| Crystal | System | Theory | Remark | Reactive adsorption energy from the gas (negative if exothermic) [eV] |
|---|---|---|---|---|
| NO adsorbed on bare Si0.5Ge0.5(100), with buckled dimers (p(2×2)) | coverage 0.82 per nm², reacted: split into N (on Ge and Si) and O (on Ge and Si), 1 N-O bond opened | r²SCAN+rVV10 | this method missed its lab check; one random arrangement of the alloy; other products may be lower | -4.39 |
| hydroxylated monoclinic HfO₂(1̄11) (2.3 terminal OH and 2.3 bridging OH per nm²) with adsorbed SiBr₄ | coverage 0.76 per nm², reacted: split into SiBr3 (on Hf and O) and Br (on Hf), 1 Br-Si bond opened | ωB97M-V//r²SCAN+rVV10 | not checked against measurements; other products may be lower | -2.89 |
| HCl adsorbed on bare Pd(111) | coverage 0.95 per nm², reacted: split into Cl (on Pd) and H (on Pd), 1 Cl-H bond opened | RPBE | the same calculation in r2SCAN+rVV10 missed its lab check | -0.85 |
| butanal adsorbed on Si(100)-(2×1), with one Cl on each dimer atom | coverage 0.85 per nm², reacted: its O on 1 Si, 1 of its C on 1 Si, inserted into a surface bond, and in the surface 1 Si-Si bond opened | HSE06-D3//r²SCAN+rVV10 | not checked against measurements; other products may be lower | -1.16 |
| HfCp2Cl2 adsorbed on bare RuO2(110) | coverage 0.85 per nm², reacted: split into HfC10H10Cl (on O and Ru) and Cl (on Ru), 2 Hf-C and 1 Hf-Cl bonds opened | rev-vdW-DF2 | the same calculation in r2SCAN+rVV10 missed its lab check; other products may be lower | -2.62 |
| NO on am-SiO₂ with a surface Si-CH₃ concentration of 4.1×10¹⁴ cm⁻² | coverage 0.69 per nm², reacted: CH3NO (with CH3 from the surface, on Si) | r²SCAN+rVV10 | not checked against measurements; one small patch, and a learned potential made the glass; other products may be lower | -0.96 |
| N₂O adsorbed on Ru(0001)-(2×2)-O with 0.25 ML O in hcp hollows | coverage 0.99 per nm², reacted: split into N2 (on Ru) and O (on Ru), 1 N-O bond opened | r²SCAN+rVV10 | not checked against measurements; other products may be lower | -3.88 |
| MeSH adsorbed on bare RuAl(110) | coverage 1.00 per nm², reacted: split into CH3S (on Ru) and H (on Ru), 1 S-H bond opened | RPBE | the same calculation in r2SCAN+rVV10 missed its lab check; other products may be lower | -2.00 |
| SiMe3Cl adsorbed on bare β-Ga2O3(010) | coverage 0.73 per nm², reacted: split into SiC3H9 (on O) and Cl (on Ga), 1 Si-Cl bond opened | HSE06-D3//r²SCAN+rVV10 | not checked against measurements; the surface is metastable, as it has a lower form; other products may be lower | -2.95 |
| SO₂ on clean C54-TiSi₂(001) | coverage 0.64 per nm², reacted: split into 2 × O (on Si and Ti) and S (on Si and Ti), 2 S-O bonds opened | r²SCAN+rVV10 | not checked against measurements; the thin slab distorts; the surface is metastable, as it has a lower form; other products may be lower | -7.01 |
| adsorbed HCl on fluorinated bixbyite-phase Y₂O₃(111) with a bridging F density of 3.1 nm⁻² | coverage 0.52 per nm², reacted: split into Cl (on Y) and H (on O), 1 Cl-H bond opened | HSE06-D3//r²SCAN+rVV10 | not checked against measurements; other products may be lower | -2.83 |
| β-phase Si₃N₄(0001) with 6.0 NH₂ and 6.0 NH per square nanometre and H₂Se adsorbed on it | coverage 0.67 per nm², reacted: split into SeH (unbound) and H (on N), 1 Se-H bond opened | r²SCAN+rVV10 | not checked against measurements; other products may be lower | -0.39 |
| ZnMe2 adsorbed on bare amorphous InGaZnO4 | coverage 0.86 per nm², reacted: split into ZnCH3 (on O) and CH3 (on In), 1 Zn-C bond opened | HSE06-D3//r²SCAN+rVV10 | not checked against measurements; one small patch, and a learned potential made the glass; other products may be lower | -2.53 |
| SiCl₄ on the AlN(0001) surface with three F atoms per four top-layer Al | coverage 1.00 per nm², reacted: split into SiCl3 (on F) and Cl (on Al), 1 Si-Cl bond opened | rev-vdW-DF2//r²SCAN+rVV10 | not checked against measurements; the slab has an unscreened polarization field; other products may be lower | -1.31 |
| ZnMe2 adsorbed on bare NiAl(110) | coverage 1.08 per nm², reacted: split into ZnCH3 (on Al and Ni) and CH3 (on Al and Ni), 1 Zn-C bond opened | r²SCAN+rVV10 | this method missed its lab check; other products may be lower | -1.47 |
| SiMe3F adsorbed on hydroxylated monoclinic ZrO2(-111), with 4.5 bridging OH per nm² | coverage 0.75 per nm², reacted: split into SiC3H9 (on O) and F (on Zr), 1 Si-F bond opened | rev-vdW-DF2//r²SCAN+rVV10 | not checked against measurements; other products may be lower | -1.15 |
| SiH(NMe2)3 adsorbed on bare Rh(111) | coverage 1.01 per nm², reacted: split into SiC6H18N3 (on Rh) and H (on Rh), 1 Si-H bond opened | vdW-DF2 | the same calculation in r2SCAN+rVV10 missed its lab check; other products may be lower | -1.64 |
| PhSH adsorbed on bare θ-TaN(0001), ending in Ta | coverage 1.12 per nm², reacted: split into C6H5S (on Ta) and H (on Ta), 1 S-H bond opened | rev-vdW-DF2 | the same calculation in r2SCAN+rVV10 missed its lab check; the surface is metastable, as it has a lower form; other products may be lower | -7.05 |
| H2O2 adsorbed on bare Co(0001) | coverage 1.19 per nm², reacted: split into 2 × OH (on Co), 1 O-O bond opened | rev-vdW-DF2 | the same calculation in r2SCAN+rVV10 missed its lab check; other products may be lower | -4.42 |
| CO₂ adsorbed on OH-terminated amorphous Al₂O₃ (7.2 OH nm⁻²) | coverage 0.90 per nm², reacted: CHO3 (with OH from the surface, on Al) | rev-vdW-DF2//r²SCAN+rVV10 | not checked against measurements; one small patch, and a learned potential made the glass; the surface is metastable, as it has a lower form; other products may be lower | -0.61 |
| ClF₃ adsorbed on the clean MgO(100) surface | coverage 0.71 per nm², reacted: split into F2Cl (on Mg) and F (on Mg), 1 Cl-F bond opened | rev-vdW-DF2//r²SCAN+rVV10 | not checked against measurements; other products may be lower | -1.65 |
| SiBr4 adsorbed on bare anatase TiO2(101) | coverage 0.86 per nm², reacted: split into SiBr3 (on O and Ti) and Br (on Ti), 1 Br-Si bond opened | RPBE-D3//r²SCAN+rVV10 | not checked against measurements; other products may be lower | -1.20 |
| InMe3 adsorbed on fluorinated rutile SnO2(110), with 4.7 terminal F and 4.7 bridging F per nm² | coverage 0.78 per nm², reacted: split into InC2H6 (on F) and CH3 (on F), 1 In-C bond opened | rev-vdW-DF2//r²SCAN+rVV10 | not checked against measurements; electrons probably enter the slab's conduction band, so it's sensitive to the cell and method; depends on the slab's thickness | -2.89 |
| SiH₂I₂ on the bare (010) surface of orthorhombic NiSi (Pnma, b the shortest lattice parameter) | coverage 0.89 per nm², reacted: split into SiH2 (on Ni and Si), I (on Ni) and I (on Si), 2 I-Si bonds opened | rev-vdW-DF2 | not checked against measurements; the thin slab distorts; the surface is metastable, as it has a lower form; other products may be lower | -2.92 |